DFT results

a-TeO2, reaction Te-O + H2O → Te-OH + H-O of one molecule with one Te-O bond, at one 2.13 Å bond picked as typical, with the attacked Te bonded to 4 O, and the leaving O to 2 Te at an angle of 132° to the bond, at the transition state
functional: r2SCAN+rVV10
remark: a learned potential made the glass
Bader atomic charge Q of the attacked tellurium centre: 2.37 e
AIM charge on the departing oxygen atom: -1.18 e
Bader charge on the O atom of the molecule: -1.25 e
Bader charge of the transferred hydrogen: 0.64 e